Calculated properties

Within r2SCAN+rVV10, P-62m Pd2Si(10-10) on Ibam Ba2ZnAs2(010) (remark: this method failed a lab check: work of separation) is found to have a work of separation of 1.25 J/m^2.